Bi4As2S3 (P-3m1, No. 164) by rVV10 → calculated lowest direct bandgap 0.538 eV
MoNbS2Se2 (Amm2, No. 38) by BEEF-vdW → calculated band gap 0.00 eV
LaCO3F (P-62m), +3.6% shear strain between [0001] and [11-20] by HISS+SOC → calculated band gap 7.84 eV
NbRuSi (P-6m2, No. 187), +3% biaxial strain in the (10-10) plane, other dimensions held by HSE06 → calculated band gap 0.00 eV; vs expt.: unstrained NbRuSi (TiFeSi type, oI36, Ima2): band gap 0 eV (a metal, no gap)